Calculated properties

MoWCsO₆F in P1, no. 1 was studied in r2SCAN+rVV10, where its modulus of rigidity equals 30 GPa and its E equals 74 GPa.
NdO₃H₃ in P6₃/m, no. 176 was studied in r²SCAN, where its modulus of rigidity equals 25 GPa and its E equals 67 GPa.
Within r²SCAN, ordered HfRu₂Sn₀.₅Ge₀.₅ in P4/mmm, no. 123 is found to have a modulus of rigidity of 118 GPa and an E of 302 GPa.
Within r2SCAN+U, V₂TiCaO₇ in Pnma, no. 62 is found to have a modulus of rigidity of 41 GPa and an E of 99 GPa.
MoO₃ in R-3, no. 148 was studied in r2SCAN+U, where its modulus of rigidity equals 27 GPa and its E equals 64 GPa.
Ti₂PbO₆ in C2/m, no. 12 was studied in r2SCAN+rVV10, where its modulus of rigidity equals 67 GPa and its E equals 176 GPa.
Within r2SCAN+rVV10, Hf4AgHg in P4/mmm is found to have a modulus of rigidity of 55 GPa and an E of 145 GPa.
Within r²SCAN, LiMg2Pt in Fm-3m is found to have a modulus of rigidity of 37 GPa and an E of 97 GPa.
4H polytype of InAs was studied in r2SCAN+rVV10, where its modulus of rigidity equals 28 GPa and its E equals 73 GPa. As measured, InAs (F-43m) has a shear modulus of 28 GPa and a Young's modulus of 74 GPa.
MgBe₂P₂O₈ in P2₁/c, no. 14 was studied in r²SCAN, where its modulus of rigidity equals 73 GPa and its E equals 177 GPa.
HfMg₂Ge₅Se₁₂ in P312, no. 149 was studied in r²SCAN, where its modulus of rigidity equals 14 GPa and its E equals 36 GPa.
Within r²SCAN, ZrZnF₆ in R-3, no. 148 is found to have a modulus of rigidity of 23 GPa and an E of 43 GPa.
Within r2SCAN+rVV10, LiVO3·H2O in P21/m is found to have a modulus of rigidity of 32 GPa and an E of 82 GPa.
Fe₂Mn₃Si₃ in P6₃/mcm, no. 193 was studied in r²SCAN, where its modulus of rigidity equals 91 GPa and its E equals 229 GPa.
Within GGA-PBEsol, La4YON4 in C2/m is found to have a modulus of rigidity of 76 GPa and an E of 193 GPa.
AlW₂Ti₂C₃ in P6₃/mmc, no. 194 was studied in r²SCAN, where its modulus of rigidity equals 152 GPa and its E equals 379 GPa.
Ba2Ir3O10 in C2/m was studied in r²SCAN, where its modulus of rigidity equals 65 GPa and its E equals 166 GPa.
Ta₂O₅ in C2/m, no. 12 was studied in r²SCAN, where its modulus of rigidity equals 67 GPa and its E equals 170 GPa. Measurements on Ta2O5 (amorphous) find a Young's modulus of 140 GPa (500 nm thick deposited film, nanoindentation). Measurements on Ta2O5 (phase not stated) find a shear modulus of 58 GPa (effective C44 of textured sputtered film, surface acoustic waves).
ScMoGe in I4/mmm was studied in r²SCAN, where its modulus of rigidity equals 44 GPa and its E equals 118 GPa.
Within r²SCAN, PdHf₄Ge₄ in Pnma, no. 62 is found to have a modulus of rigidity of 61 GPa and an E of 160 GPa.
Within r2SCAN+rVV10, MoNaAs in P6₃/m, no. 176 is found to have a modulus of rigidity of 24 GPa and an E of 62 GPa.
Hf₄ScC₄N in I4/mmm, no. 139 was studied in r²SCAN, where its modulus of rigidity equals 191 GPa and its E equals 452 GPa.
Nb₄Ga₁₉ZnPO₄₀ in P1, no. 1 was studied in r²SCAN, where its modulus of rigidity equals 78 GPa and its E equals 203 GPa.
Within r²SCAN, Al₃CoTi₂ in Pmm2, no. 25 is found to have a modulus of rigidity of 90 GPa and an E of 217 GPa.